Simulation summary

ωB97X-D3(BJ) gives gaseous Y(NH2)(OEt)2 (name: amidodiethoxoyttrium) a distance between the yttrium and nitrogen atoms of 2.161 angstrom, an Y(center)–O(ligand) distance of 2.037 angstrom, an angle between the Y–N and Y–O bonds of 117 deg and an angle between two Y–O bonds of 125 deg.